According to PBE0-D3(BJ)//ωB97X-D3(BJ), the gas-phase ion-pair formation e⁻ + AlF3(NHMe2) → AlF3⁻ + HNMe2⁺ + e⁻ (remark: not checked against measurements) has a thermochemical threshold at 0 K of 8.90 eV.

At the B2GP-PLYP-D3(BJ)//ωB97X-D3(BJ) level, the gas-phase dissociative electron attachment e⁻ + Mo(O)EtCl → MoEtCl⁻ (rearranged) + O (remark: not checked against measurements; a ground state's spin is unsure) shows a thermochemical threshold at 0 K of 5.57 eV.

According to ωB97M-V//ωB97X-D3(BJ), the WF + S⁺ + 2e⁻ channel in the electron ionization of gas-phase WSF (remark: not checked against measurements) has a thermochemical threshold at 0 K of 15.97 eV.

At the ωB97M-V//ωB97X-D3(BJ) level, the gas-phase dissociative electron attachment e⁻ + ZnMe(CH2tBu) → ZnMe⁻ + CH2tBu (remark: not checked against measurements) shows a thermochemical threshold at 0 K of 2.23 eV.

According to CCSD(T)//ωB97X-D3(BJ), the dissociative attachment process e + SiClI₃ → Cl⁻ + SiI₃ in the gas phase (remark: not checked against measurements) has a thermochemical threshold at 0 K of 0.73 eV.

According to r²SCAN-D4//ωB97X-D3(BJ), the gas-phase ion-pair formation e⁻ + Ru(MeCp)(NH2) → Ru(NH2)⁺ + MeCp⁻ + e⁻ (remark: not checked against measurements) has a thermochemical threshold at 0 K of 10.15 eV.

According to B2GP-PLYP-D3(BJ)//ωB97X-D3(BJ), the gas-phase ion-pair formation e⁻ + GeH3(NEt2) → GeH2(NEt2)⁺ + H⁻ + e⁻ (remark: not checked against measurements) has a thermochemical threshold at 0 K of 8.97 eV.

At the r²SCAN-D4//ωB97X-D3(BJ) level, the HfCl₃ + H⁺ + 2e⁻ channel in the electron ionization of gas-phase HfHCl₃ (remark: not checked against measurements) shows a thermochemical threshold at 0 K of 16.77 eV.

At the CCSD(T)//ωB97X-D3(BJ) level, the gas-phase ion-pair formation e⁻ + NbO2Cl → NbOCl⁺ + O⁻ + e⁻ (remark: not checked against measurements; some of this molecule's thresholds have a large triples correction) shows a thermochemical threshold at 0 K of 13.32 eV.

At the CCSD(T)//ωB97X-D3(BJ) level, the gas-phase reaction e + SCl → Cl⁺ + S + 2e (remark: not checked against measurements) shows a thermochemical threshold at 0 K of 15.70 eV.

At the r²SCAN-D4//ωB97X-D3(BJ) level, the gas-phase ion-pair formation e⁻ + S(OH) → S⁺ + OH⁻ + e⁻ (remark: not checked against measurements) shows a thermochemical threshold at 0 K of 12.07 eV.

According to PBE0-D3(BJ)//ωB97X-D3(BJ), the gas-phase dissociative ionization e⁻ + SnMe2(iPr) → SnMe(iPr) + CH3⁺ + 2 e⁻ (remark: not checked against measurements) has a thermochemical threshold at 0 K of 11.74 eV.

At the B2GP-PLYP-D3(BJ)//ωB97X-D3(BJ) level, the process e⁻ + Ru(CO)₄(PF₃) → Ru(CO)₃(PF₃)⁻ + CO (DEA, gas phase) (remark: not checked against measurements) shows a thermochemical threshold at 0 K of -0.67 eV.

According to CCSD(T)//ωB97X-D3(BJ), the dissociative (e,2e) ionization of gas-phase C₂H₅I to CH₃⁺ and neutral CH₂I (parent molecule: iodoethane) has a thermochemical threshold at 0 K of 13.58 eV.

According to CCSD(T)//ωB97X-D3(BJ), the gas-phase dissociative electron attachment e⁻ + TeO3 → TeO2⁻ + O (remark: not checked against measurements) has a thermochemical threshold at 0 K of -0.22 eV.

According to B2GP-PLYP-D3(BJ)//ωB97X-D3(BJ), the gas-phase dissociative ionization e⁻ + BMe2I → BMe2 + I⁺ + 2 e⁻ (remark: not checked against measurements) has a thermochemical threshold at 0 K of 13.93 eV.

According to r²SCAN-D4//ωB97X-D3(BJ), the gas-phase dissociative ionization e⁻ + HfCpBr2 → HfCpBr⁺ + Br + 2 e⁻ (remark: not checked against measurements) has a thermochemical threshold at 0 K of 11.13 eV.

At the r²SCAN-D4//ωB97X-D3(BJ) level, the process e⁻ + SnCl₃(NH₂) → SnCl₃⁻ + NH₂ (DEA, gas phase) (remark: not checked against measurements) shows a thermochemical threshold at 0 K of -1.21 eV.

According to CCSD(T)//ωB97X-D3(BJ), the process e⁻ + Zr(SH)₃ → Zr(SH)₂⁻ + SH (DEA, gas phase) (remark: not checked against measurements) has a thermochemical threshold at 0 K of 2.48 eV.

According to r²SCAN-D4//ωB97X-D3(BJ), the gas-phase ion-pair formation e⁻ + TaCl3(NMe2) → TaCl2(NMe2)⁺ + Cl⁻ + e⁻ (remark: not checked against measurements) has a thermochemical threshold at 0 K of 7.46 eV.

At the ωB97M-V//ωB97X-D3(BJ) level, the gas-phase dissociative electron attachment e⁻ + GeH(SiH3) → Ge(SiH3) + H⁻ (remark: not checked against measurements) shows a thermochemical threshold at 0 K of 2.11 eV.

According to PBE0-D3(BJ)//ωB97X-D3(BJ), the gas-phase ion-pair formation e⁻ + SnH2(AsH3) → SnH2⁻ + AsH3⁺ + e⁻ (remark: not checked against measurements) has a thermochemical threshold at 0 K of 9.05 eV.

According to r²SCAN-D4//ωB97X-D3(BJ), the gas-phase dissociative electron attachment e⁻ + AlMe2Et → AlMeEt⁻ + CH3 (remark: not checked against measurements) has a thermochemical threshold at 0 K of 2.46 eV.

According to PBE0-D3(BJ)//ωB97X-D3(BJ), electron-attachment-induced dissociation of gaseous MnF into F⁻ and a neutral manganese atom (remark: not checked against measurements) has a thermochemical threshold at 0 K of 1.52 eV.